Calculated properties

Compound & System & Functional & Remark & log10 of the uptake rate ratio of Mo(110) to SiOCH at 150 °C & log10 of the uptake rate ratio of Mo(110) to SiOCH at 250 °C & log10 of the uptake rate ratio of Mo(110) to SiOCH at 350 °C \\
\hline
bare Mo(110) vs. methylated amorphous SiO$_2$ standing in for SiOCH, σ(Si-CH$_3$) = 2.8 nm⁻², σ(OH) = 1.4 nm⁻² & initial uptake of dicarbonyl(methylcyclopentadienyl)(nitrosyl)molybdenum with no inhibitor, precursor partial pressure 10 Pa & transition-state theory on optB88-vdW//r2SCAN+rVV10 (no better than guessing on published processes) & r2SCAN+rVV10 missed its lab check on sticking probabilities; first steps on ideal surfaces, not a film's selectivity; one patch of a glass that a learned potential made; the slab may have a lower form; this approach missed its lab check on selectivity; uptake on Mo(110) may be too high & 10.8 & 9.1 & 8.4 \\